According to GW (G0W0@r²SCAN), ordered GeSe$_{0.5}$Te$_{0.5}$ in Cm, No. 8 (+3% isotropic strain within the (001) plane) has a calculated minimum direct energy gap of 0.987 eV.

At the GFN1-xTB (tight binding) level, ordered Si$_{0.3}$Ge$_{0.7}$ in I-4m2, No. 119 (uniaxially strained by +1.6% along [100]) (remark: doubtful: the gap is so narrow that the bands may be crossed or inverted) shows a calculated minimum direct energy gap of 0.124 eV.

According to GW (G0W0@r²SCAN), C$_{10}$H$_{10}$Br$_{6}$IN$_{2}$P in C2/m, No. 12 (under an applied pressure of 3 GPa) has a calculated minimum direct energy gap of 2.289 eV.

At the TM level, Al$_{2}$B$_{6}$N$_{5}$P$_{3}$ in P3m1, No. 156 (uniaxially strained by +1% along [1-100]) shows a calculated minimum direct energy gap of 0.883 eV.

According to HSE06+D3(BJ), C$_{2}$H$_{2}$Cl$_{4}$ in P2$_{1}$/c, No. 14 has a calculated minimum direct energy gap of 6.761 eV.

At the PBEsol level, LiLuPtGe in F-43m, No. 216 shows a calculated minimum direct energy gap of 0.574 eV.

At the r²SCANh level, InScN2 in P-3m1 shows a calculated minimum direct energy gap of 2.040 eV.

According to PBEsol, LaTlInYSe$_{4}$ in P2/m, No. 10 (same cell size and shape as LaTlInBiSe$_{4}$) has a calculated minimum direct energy gap of 0.965 eV.

At the HSE06 level, In$_{3}$Ga$_{3}$NP$_{4}$As in P1, No. 1 (-1.5% isotropic strain within the (010) plane) shows a calculated minimum direct energy gap of 1.091 eV, an energy relative to the unstrained structure of 4.873 meV per atom and a mean biaxial stress (tension positive) of -2.456 GPa.

According to HSE06, ordered AlSb$_{0.875}$As$_{0.125}$ in Fmm2, No. 42 has a calculated minimum direct energy gap of 1.710 eV and a harmonic average of the effective mass of holes over crystal directions of 0.202 m0.

At the evGW@r²SCAN level, Ba$_{2}$SrWSe$_{6}$ in C2/m, No. 12 shows a calculated minimum direct energy gap of 0.737 eV.

At the LDA level, Sr2Ca2Sb2Se in I4/mmm shows a calculated minimum direct energy gap of 0.844 eV.

According to DD-RSH-CAM, anatase (TiO$_{2}$) ([001], [110] shear strain component = +0.75%) has a calculated minimum direct energy gap of 4.950 eV. Measurements on unstrained TiO2 (anatase, I41/amd) find a smallest direct gap of 3.5 eV.

At the evGW0@r²SCAN level, B$_{4}$P$_{3}$As in P3m1, No. 156 ([11-20], [1-100] shear strain component = +1.2%) shows a calculated minimum direct energy gap of 3.369 eV.

At the B1WC level, LiTlBr$_{2}$Cl$_{2}$ in Cm, No. 8 shows a calculated minimum direct energy gap of 2.650 eV.

At the HSE06 level, In$_{3}$Ga$_{4}$SbAs$_{6}$ in Cm, No. 8 (-2% isotropic strain within the (001) plane) shows a calculated minimum direct energy gap of 0.365 eV.